DFT results

With r²SCAN, we obtain for Li$_{3}$InU$_{3}$Se$_{8}$ in R$\bar{3}$m a product of resistivity and electron mean free path along the least favourable axis of 718 ×10⁻¹⁶ Ω m² and a spin polarisation of the current of 90 %.
Calculations on Na$_{3}$PaNp$_{3}$S$_{8}$ in R$\bar{3}$m with r²SCAN yield an electron band mass of 1.90 m₀.
With r²SCAN+rVV10, we obtain for Ba$_{2}$Ca$_{2}$Sb$_{2}$F in I4/mmm a DOS at the Fermi level (SOC included) of 0.51 per eV per atom.
With r²SCAN, we obtain for La2ZnPtO6 in P21/c a shear modulus μ of 54.6 GPa, a tensile modulus of 148 GPa, a Poisson's ratio of 0.35, a crystallographic density D$_{x}$ of 8.34 g/cc, a B of 163 GPa and a Ranganathan–Ostoja-Starzewski anisotropy index of 0.35.
With r²SCAN, we obtain for CaNbRh$_{2}$ in P4/mmm a reflectivity at 450 nm of 51 %, a reflectivity at 550 nm of 52 %, a reflectivity at 633 nm of 47 % and a reflectivity at 650 nm of 47 %.
Calculations on NiCo5Te12 in C2/m with r²SCAN+rVV10 yield an occupation n_3d per Ni atom of 8.8, a band center ε_3d − E$_{F}$ of occupied Ni states of -2.56 eV, an occupation n_3d per Co atom of 8.0, a band center ε_3d − E$_{F}$ of occupied Co states of -1.63 eV, an occupation n_5s per Te atom of 1.9 and a band center ε_5s − E$_{F}$ of occupied Te states of -11.50 eV.
Calculations on BiCuW$_{2}$O$_{8}$ in P$\bar{1}$ with r²SCAN yield a principal EFG component V$_{zz}$ at the Bi site of 21.3 ×10²¹ V/m², a (V$_{xx}$ − V$_{yy}$)/V$_{zz}$ at the Bi site of 0.48, an abs(C$_{Q}$) for Bi of 217 MHz, a highest nuclear quadrupole resonance frequency of bismuth of 35.5 MHz, a principal EFG component V$_{zz}$ at the Cu site of -8.12 ×10²¹ V/m² and a (V$_{xx}$ − V$_{yy}$)/V$_{zz}$ at the Cu site of 0.47.
Calculations on SrCaPt$_{2}$Zn$_{2}$ in P$\bar{3}$m1 with r²SCAN yield a bulk modulus B$_{0}$ of 68 GPa.
With r²SCAN, we obtain for Ba$_{3}$Au$_{2}$Zn in P4/mmm a DOS at the Fermi level (SOC included) of 0.83 per eV per atom.
With r²SCAN, we obtain for TaNb$_{6}$ in I4/mmm a DOS at the Fermi level (SOC included) of 1.36 per eV per atom and an E$_{coh}$ with spin-orbit coupling of 6.52 eV/atom.
Calculations on C$_{16}$H$_{14}$N$_{2}$O in P2$_{1}$/m with r²SCAN+rVV10 shifted to the HSE06 gap yield a calculated absorption edge offset above E$_{g}$ of 0.01 eV, a threshold energy for direct absorption of 10 per micrometer of 4.19 eV, a direct contribution to the absorption coefficient at 589 nm of 0.00 per μm and an ideal PCE at 0.5 μm absorber thickness (direct transitions only) of 11.2 %.
With r²SCAN, we obtain for Zn(AsF$_{6}$)F in Imma a linear pressure coefficient of E$_{g}$ of -82.4 meV/GPa, a calculated derivative of the band gap with respect to ln V of 0.74 eV, a calculated derivative of the smallest direct gap with respect to ln V of 0.74 eV and a B of 9.0 GPa.
With r²SCAN, we obtain for SrNiAuP in P4/nmm an occupation n_3d per Ni atom of 8.9, a band center ε_3d − E$_{F}$ of occupied Ni states of -2.40 eV, an occupation n_5d per Au atom of 9.8, a band center ε_5d − E$_{F}$ of occupied Au states of -4.47 eV, an occupation n_3p per P atom of 4.2 and a band center ε_3p − E$_{F}$ of occupied P states of -3.93 eV.
With r²SCAN, we obtain for Sc$_{2}$PdGe$_{2}$ in P4/mbm a real part of the dielectric function at 633 nm of 6.5 and an ε$_{2}$ at 633 nm of 17.
Calculations on FeSiP$_{6}$ in C2/m with r²SCAN yield a Drude plasma frequency of 0.60 eV, a root mean square (RMS) electron velocity on the Fermi surface of 3.02 ×10⁵ m/s, an interconnect figure of merit ρλ of 433 ×10⁻¹⁶ Ω m², a smallest principal plasma frequency of 0.50 eV, a ħω_p (max) of 0.69 eV and a ρλ along the most favorable axis of 343 ×10⁻¹⁶ Ω m².
Calculations on MgSn in C2/m with r²SCAN yield a Sn 5s contribution to N(E$_{F}$) in states per eV per Sn atom of 0.056 and a Sn 5p contribution to N(E$_{F}$) in states per eV per Sn atom of 0.50.
Calculations on Sr$_{3}$LaCr$_{2}$O$_{8}$ in Amm2 with r²SCAN+U yield a total magnetic moment per atom of 0.00 μB/atom.
With r²SCAN+rVV10, we obtain for KCuSe$_{3}$ in C2/c an unscreened free-carrier plasma energy ħω_p of 2.91 eV, a lowest of the three principal unscreened plasma energies of 1.39 eV, a lowest plasmon frequency of 13.92 eV, a fraction of incident sunlight absorbed by an opaque specimen of 62 %, a fraction of daylight transmitted by a 10-nm-thick film of 57 % and a spectral extent of optical hyperbolicity of 0.00 eV.
Calculations on RbNa$_{2}$CuS$_{2}$ in I4/mmm with r²SCAN+rVV10 yield an energy above hull (E$_{hull}$) of 29 meV atom⁻¹, a cohesive energy per atom of 3.26 eV/atom and a crystallographic density D$_{x}$ of 2.71 g/cc.
Calculations on Cs$_{2}$MnF$_{5}$ in P4/mmm with r²SCAN+U yield an electron effective mass for density of states calculations of 16 m₀, a 300 K effective density of conduction-band states N$_{C}$ of 1.6e+21 cm⁻³, a gap to the next-higher conduction band in the same spin channel of 1.93 eV, a m$_{h}$ of 3.1 m₀, a m$_{dh}$* of 12 m₀ and an effective density of states in the valence band at 300 K of 1e+21 cm⁻³.
Calculations on BaNiH6 in R-3m with r²SCAN yield a first-neighbor distance r(Ni–H) of 1.49 Å and a first-neighbor distance r(Ba–H) of 2.77 Å.
Calculations on Mn(OH)Cl in Pnma with r²SCAN+U+rVV10 yield a Curie–Weiss temperature of -12 K.
Calculations on HfCoRhSn in F$\bar{4}$3m with r²SCAN yield a σ$_{abs}$/V for a small spherical nanoparticle in water at λ = 400–700 nm of 9.2 μm²/μm³ and a σ$_{abs}$/V for a small spherical nanoparticle in water at λ = 700–1350 nm of 2.2 μm²/μm³.
Calculations on ordered Ba$_{0.8}$Sr$_{0.2}$Au in P4/mmm with r²SCAN yield an unscreened free-carrier plasma energy ħω_p of 4.66 eV, a lowest of the three principal unscreened plasma energies of 4.34 eV, a lowest plasmon frequency of 9.17 eV, a plasmonic quality factor −ε$_{1}$/ε$_{2}$ at 633 nm of 0.43, a fraction of incident sunlight absorbed by an opaque specimen of 45 % and a fraction of daylight transmitted by a 10-nm-thick film of 57 %.
Calculations on La6Ru2Ga in C2/m with r²SCAN yield a C$_{46}$ of 1.7 GPa.
Calculations on SmPSe$_{4}$ in P$\bar{1}$ with r²SCAN+rVV10 yield a cell volume per atom of 27.6 Å³ per atom.
Calculations on NaMoP$_{2}$O$_{7}$ in P2$_{1}$/c with r²SCAN+U yield an electron effective mass for density of states calculations of 2.6 m₀, a 300 K effective density of conduction-band states N$_{C}$ of 1e+20 cm⁻³, a gap to the next-higher conduction band in the same spin channel of 0.08 eV, a m$_{dh}$* of 19 m₀, an effective density of states in the valence band at 300 K of 2.1e+21 cm⁻³ and an energy offset ΔE to the next same-spin valence band of 0.04 eV.
With r²SCAN+rVV10, we obtain for Sb-121 Moessbauer spectrometry of Sr$_{2}$GaBiSb in Pmmn a δ$_{IS}$ (Sb, rel. to InSb) of 1.05 mm/s, a quadrupole coupling eQV_zz at the Sb site of -9.09 mm/s, a principal EFG component V$_{zz}$ at the Sb site of 20.7 ×10²¹ V/m² and a (V$_{xx}$ − V$_{yy}$)/V$_{zz}$ at the Sb site of 0.39.
With r²SCAN+rVV10, we obtain for K$_{3}$Pu$_{3}$SbSe$_{8}$ in R$\bar{3}$m a mean Bader charge on potassium atoms of 0.81 e, a mean Bader charge on plutonium atoms of 1.78 e, a mean Bader charge on antimony atoms of 1.07 e and a mean Bader charge on selenium atoms of -1.11 e.
Calculations on VRuSi in Ima2 with r²SCAN yield a calculated electronic band gap of 0.00 eV.
Calculations on Pd$_{5}$Pt$_{5}$Cu$_{2}$ in C2/m with r²SCAN yield a density of states at the Fermi energy of 1.27 per eV per atom.
Calculations on Ag3AlTe4 in I-42m with r²SCAN+rVV10 yield an ε$_{2}$ at 0.5 eV excluding the intraband (Drude) term of 39, an ε$_{2}$ at 0.75 eV excluding the intraband (Drude) term of 25, an ε$_{2}$ at 1 eV excluding the intraband (Drude) term of 9.3, an ε$_{2}$ at 1.25 eV excluding the intraband (Drude) term of 4.1, an ε$_{2}$ at 1.5 eV excluding the intraband (Drude) term of 2.6 and an ε$_{2}$ at 2 eV excluding the intraband (Drude) term of 0.96.